Calculated properties

When Nb2VRe [P2/m] (+1% uniaxial strain along [010]) is calculated with rev-vdW-DF2, the density of states within about 0.2 eV of the Fermi level is 0.751 states/eV per atom and the mean Fermi velocity is 5.041 10⁵ m/s.
When Ge3Sn2C3 [P3m1] is calculated with LDA, the density of states within about 0.2 eV of the Fermi level is 0.314 states/eV per atom.
We ran r²SCAN on Sn₂CSi [R3m] and found that its density of states within about 0.2 eV of the Fermi level is 0.177 states/eV per atom and its mean Fermi velocity is 3.962 10⁵ m/s.
We ran LDA (VWN) on tin titanium telluride (SnTiTe₄) [P-3m1] (at 4.5 GPa) and found that its density of states within about 0.2 eV of the Fermi level is 0.598 states/eV per atom.
We ran GGA-PBE on Sn₂GeSi [Pmm2] (-1.5% biaxial strain in the (001) plane) (remark: doubtful) and found that its density of states within about 0.2 eV of the Fermi level is 0.062 states/eV per atom.
When titanium niobium oxide (TiNbO₄) [I-4m2] is calculated with PBE+U, the density of states within about 0.2 eV of the Fermi level is 0.573 states/eV per atom, the spin polarisation near the Fermi level is 56.37 % and the largest spin moment on one atom is 0.337 μB.
When ZnSiBi₂ [P4/mmm] is calculated with PBE+SOC, the density of states within about 0.2 eV of the Fermi level is 0.522 states/eV per atom.
We ran GGA-PBE on CdPt7 [Fm-3m] (on the lattice of GaPt7) (remark: doubtful) and found that its density of states within about 0.2 eV of the Fermi level is 1.051 states/eV per atom.
We ran GGA-PBE on HfNb₂CN₂ [P3m1] (+1.5% biaxial strain in the (0001) plane) and found that its density of states within about 0.2 eV of the Fermi level is 0.390 states/eV per atom.
When NiCu₂Ag intermetallic [P4/mmm] is calculated with r²SCAN (remark: doubtful), the density of states within about 0.2 eV of the Fermi level is 0.466 states/eV per atom and the mean Fermi velocity is 5.489 10⁵ m/s.
We ran GGA-PBEsol on RuCu₃ intermetallic [P4/mmm] and found that its density of states within about 0.2 eV of the Fermi level is 0.799 states/eV per atom and its mean Fermi velocity is 4.259 10⁵ m/s.
We ran GGA-PBEsol on Cd3Se2Te [Immm] and found that its density of states within about 0.2 eV of the Fermi level is 0.240 states/eV per atom.
We ran r²SCAN on tantalum titanium silicide (TaTiSi) [P3₂12] and found that its density of states within about 0.2 eV of the Fermi level is 0.788 states/eV per atom.
When ZnCdNF [P3m1] (at 5 GPa) is calculated with GGA-PBEsol, the density of states within about 0.2 eV of the Fermi level is 0.124 states/eV per atom.
We ran LDA on Ti₂MnIr intermetallic [P4/mmm] (on the lattice of Ti2MnCo) and found that its density of states within about 0.2 eV of the Fermi level is 0.235 states/eV per atom.
We ran LAK on tantalum tungsten nitride (TaWN₂) [P-3m1] and found that its density of states within about 0.2 eV of the Fermi level is 0.411 states/eV per atom and its mean Fermi velocity is 5.905 10⁵ m/s.